First-principles data

Q: What does rev-vdW-DF2//r²SCAN+rVV10 give for the reaction H(surface) + HCl(g) → Cl(surface) + H2(g) on Cl-exchanged Ge(110):H (one H per top Ge atom) with 4.4 H per nm² converted to Cl (in-plane supercell area: 1.36 nm2) (remark: r2SCAN+rVV10 missed its lab check on metals)?
A: The mean reaction energy (from zero up to this coverage) is -0.71 eV and the mean reaction energy (from 2.2 per nm² up to this coverage) is -0.67 eV.

Q: What does rev-vdW-DF2//r²SCAN+rVV10 give for the reaction 1/2 Br2(g) → Br(surface) on initially bare Si-Co-Si-trilayer-terminated CoSi2(111) after adsorption of 12.8 Br per nm² (in-plane supercell area: 1.10 nm2) (remark: not checked against measurements; a rebuilt layer, which a real surface needn't reach)?
A: The mean reaction energy (from zero up to this coverage) is -1.32 eV and the mean reaction energy (from 8.2 per nm² up to this coverage) is -0.65 eV.

Task: estimate the r²SCAN+rVV10 result for the reaction NH2(surface) + HBr(g) → Br(surface) + NH3(g) on GaN(0001) with a mixed termination of 75% Ga–NH2 and 25% Ga–NH3, after Br replaces 5.7 × 10¹⁴ NH2 per cm² (in-plane supercell area: 1.05 nm2) (remark: not checked against measurements; a rebuilt layer, which a real surface needn't reach; the polar slab has an unscreened field).
Answer: mean reaction energy (from zero up to this coverage) -0.96 eV and mean reaction energy (from 2.9 per nm² up to this coverage) -0.80 eV

Q: What does r²SCAN+rVV10 give for the reaction 1/2 N2(g) → N(surface) on initially bare Ag(111), after adsorbing 13.9 N per nm² (0.86 nm² cell) (remark: this method missed its lab check; a rebuilt layer, which a real surface needn't reach; the slab may be too thin)?
A: The mean reaction energy (from zero up to this coverage) is 2.60 eV and the mean reaction energy (from 10.4 per nm² up to this coverage) is 2.97 eV.

Q: What does HSE06//r²SCAN+rVV10 give for the reaction OH(surface) + HBr(g) → Br(surface) + H2O(g) on hydroxylated bixbyite Y2O3(111), with 3.1 bridging OH per nm², after replacing 3.1 OH per nm² by Br (1.94 nm² cell) (remark: not checked against measurements)?
A: The mean reaction energy (from zero up to this coverage) is -0.75 eV and the mean reaction energy (from 2.1 per nm² up to this coverage) is -0.23 eV.

Q: What does rev-vdW-DF2//r²SCAN+rVV10 give for the reaction H(surface) + HF(g) → F(surface) + H2(g) on diamond(100)-(2×1), with one H on each dimer atom, after replacing 11.9 H per nm² by F (in-plane supercell area: 1.01 nm2) (remark: r2SCAN+rVV10 missed its lab check on metals)?
A: The mean reaction energy (from zero up to this coverage) is 0.89 eV and the mean reaction energy (from 7.9 per nm² up to this coverage) is 1.25 eV.

Q: What does rev-vdW-DF2//r²SCAN+rVV10 give for the reaction OH(surface) + 1/2 Br2(g) → Br(surface) + 1/2 O2(g) + 1/2 H2(g) on hydroxylated rutile SnO2(110), with 4.7 terminal OH and 4.7 bridging OH per nm², after replacing 2.3 OH per nm² by Br (1.29 nm² cell) (remark: not checked against measurements; sensitive to the slab's thickness)?
A: The mean reaction energy (from zero up to this coverage) is 1.57 eV.

Q: What does rev-vdW-DF2//r²SCAN+rVV10 give for the reaction H(g) → H(surface) on clean Nb(110) surface after uptake of 6.5 H atoms/nm² (in-plane supercell area: 0.92 nm2) (remark: r2SCAN+rVV10 missed its lab check)?
A: The mean reaction energy (from zero up to this coverage) is -3.39 eV.

Q: What does RPBE//r²SCAN+rVV10 give for the reaction HCl(g) → HCl(surface, split or whole) on initially bare Cu2O(111), after adsorbing 4.8 HCl per nm² (1.24 nm² cell) (remark: not checked against measurements; a rebuilt layer, which a real surface needn't reach)?
A: The mean reaction energy (from zero up to this coverage) is -1.24 eV and the mean reaction energy (from 2.4 per nm² up to this coverage) is -1.01 eV.

Task: estimate the r²SCAN+rVV10 result for the reaction 1/2 H2(g) → H(surface) on rearranged form of bare β-Si3N4(0001), after adsorbing 9.3 H per nm² (1.50 nm² cell) (remark: not checked against measurements; a rebuilt layer, which a real surface needn't reach; its edge-sharing tetrahedra may be unusually reactive).
Answer: mean reaction energy (from zero up to this coverage) -1.29 eV and mean reaction energy (from 5.3 per nm² up to this coverage) -1.25 eV

Q: What does HSE06//r²SCAN+rVV10 give for the reaction I(g) → I(surface) on InP(110) + 5.4 I/nm² (adsorbed on the bare surface) (in-plane supercell area: 1.47 nm2) (remark: r2SCAN+rVV10 missed its lab check on metals; a rebuilt layer, which a real surface needn't reach)?
A: The mean reaction energy (from zero up to this coverage) is -2.14 eV.

Q: What does HSE06//r²SCAN+rVV10 give for the reaction HCl(g) → HCl(surface, split or whole) on H-saturated 4H-SiC(0001) (one H on each topmost Si) after 3.1 HCl/nm² of adsorption (in-plane supercell area: 0.98 nm2) (remark: r2SCAN+rVV10 missed its lab check on metals; a rebuilt layer, which a real surface needn't reach; on the hexagonally stacked one of this polytype's two terraces)?
A: The mean reaction energy (from zero up to this coverage) is -0.40 eV and the mean reaction energy (from 2.0 per nm² up to this coverage) is -0.49 eV.

Q: What does RPBE//r²SCAN+rVV10 give for the reaction O(surface) + 2 HF(g) → 2 F(surface) + H2O(g) on restructured fluorinated hexagonal-La2O3(0001) slab with F, after exchanging 0.8 O per nm² for 2 F each (in-plane supercell area: 1.20 nm2) (remark: not checked against measurements)?
A: The mean reaction energy (from zero up to this coverage) is -1.08 eV.

Task: estimate the HSE06//r²SCAN+rVV10 result for the reaction O(surface) + 2 HF(g) → 2 F(surface) + H2O(g) on F-containing a-HfO2 after O → 2 F exchange at 2.5 O/nm² (rearranged structure) (in-plane supercell area: 1.20 nm2) (remark: not checked against measurements; a rebuilt layer, which a real surface needn't reach; one patch of a glass that a learned potential made; the slab may be too thin).
Answer: mean reaction energy (from 1.7 per nm² up to this coverage) -1.28 eV